DFT results

At the r2SCAN meta-GGA level, Y₂ScInO₆ [R3̄, no. 148] shows a formation energy of -3.31 eV per atom.